Computed values

## clean germanium (001) surface with a 2×1 reconstruction, reaction PH3(g) → PH2* + H* (dissociative adsorption) at neighbouring atoms of two dimers in one row (bare Ge and bare Ge), 2.56 nm² surface cell
RPBE//r2SCAN+rVV10 results
remark: not checked against measurements
energy of adsorption before reaction, with negative values for bound states: -0.40 eV
energy of the product relative to the separated reactants: -0.62 eV

## MoSi$_{2}$, (530) face, C11b structure, unreconstructed, vicinal to (110)
RPBE on rescaled PBEsol geometries results
remark: not checked against measurements
E$_{vac}$ − E$_{F}$: 4.33 eV

## clean copper (111) surface, full inhibitor layer of octylphosphonic acid (bound by OctPO3H2 → PC8H18O3* + ½ H2), surface cell area 1.48 nm², 5.4 molecules nm⁻²
RPBE//r2SCAN+rVV10 results
remark: r2SCAN+rVV10 missed its lab check on layers' densities and losses
reaction energy per molecule, averaged over the layer: 0.99 eV
reaction energy for refilling the vacancy left by the most weakly bound molecule: 3.51 eV

## diamond cubic Si, interstitial arsenic atom, charge 0, spin 1/2, about Cs symmetry, nucleus: Si with 4 Si at 2.32 to 2.36 Å, 4.72 Å from the atom with the most spin, mean of 2 alike
HSE06 hybrid DFT results
net spin within the atom's Voronoi cell: 0.037 electrons
s-orbital spin population in the atom's PAW sphere: 0.005 electrons
N$_{p}$↑ − N$_{p}$↓ in the atom's PAW sphere: 0.013 electrons

## the reaction Al(N(CH3)2)2(Me-amd)* → Al(N(CH3)2)(Me-amd)* + N(CH3)2* on Al/Co-terminated CoAl(110), Me-amd: N,N'-dimethylacetamidinate
rev-vdW-DF2 results
remark: the program warned about an electronic state; a lower path, on which other bonds change too, may exist
stretched Al-N bond length in the TS geometry (bond breaking): 2.82 Å
TS imaginary mode frequency with a frozen slab (absolute value): 98 cm-1
net Bader charge of the adsorbate at the transition state: -0.12 e
ZPE correction to E$_{a}$,fwd: -0.09 eV

## AlMe2Cl adsorbed on bare θ-TaN(0001), ending in Ta, coverage 1.12 × 10¹⁴ cm⁻², molecular state
r2SCAN+rVV10 results
remark: the surface is metastable, as it has a lower form; at best metastable, as a reacted form is lower in r2SCAN+rVV10
adsorbate charge state from Bader charge analysis (net charge, electron gain negative): -0.63 e
adsorption-induced work function change: -0.87 eV

## hydroxylated monoclinic HfO2(-111), with 2.3 terminal OH and 2.3 bridging OH per nm², C atom (bonded to 3 H and Hf) of intact adsorbed Hf(MeCp)2Me(OMe), coverage 0.76 per nm²
r2SCAN+rVV10 results
r(C-H): 1.09 Å
r(C-Hf): 2.27 Å
height above the topmost non-hydrogen atom of the adsorbate-free surface: 1.8 Å

## unimolecular dissociation pathway MnO(OH)⁻ → OH⁻ + MnO in vacuum
ωB97M-V//ωB97X-D3(BJ) results
remark: not checked against measurements
ΔE of dissociation at 0 K: 4.00 eV

## Sn_In with added H near the a-HfO$_{2}$/a-In$_{3}$GaZn$_{2}$O$_{8}$ interface, in the amorphous In$_{3}$GaZn$_{2}$O$_{8}$, 1.5 Å away from interface 1
r2SCAN meta-GGA results
remark: one site in one model; not checked against measurements
passivation energy with respect to molecular H$_{2}$ for E$_{F}$ at midgap of amorphous In$_{3}$GaZn$_{2}$O$_{8}$ (exothermic < 0): -1.29 eV

## α-cristobalite SiO$_{2}$(101) at a hydroxyl coverage of 4.9 nm⁻² (one OH per silanol Si), reaction O-H* + TiBr4 → O-TiBr3* + HBr (first ligand exchange), 1.63 nm² supercell
r2SCAN+rVV10 results
Δμ$_{z}$ per cell (z outward, surface after the step minus surface before, any gaseous product removed): -0.06 e Å

## monoclinic HfO$_{2}$, space group P21/c, doped with strontium (3.12% of cation sites) and containing 1.56% compensating oxygen vacancies, in-plane cell vectors of the polar phase's (001) plane scaled by -3% biaxial strain, own orientation of lowest energy, one special quasi-random Hf$_{31}$SrO$_{63}$ cell
r2SCAN meta-GGA results
remark: not checked against measurements
minimum pseudocubic lattice parameter: 4.884 Å
intermediate pseudocubic lattice parameter: 5.101 Å
longest cell edge in the pseudocubic setting: 5.417 Å

## EtSH adsorbed on hydroxylated hexagonal La2O3(0001), with 10.0 OH per nm², coverage 0.83 per nm², reacted: split into C2H5S (on La) and H (on O), 1 S-H bond opened
HSE06-D3//r2SCAN+rVV10 results
remark: not checked against measurements; one of several forms of this termination; the surface is metastable, as it has a lower form; other products may be lower
reaction energy for chemisorption from the gas, with reaction at the surface (negative = exothermic): -1.41 eV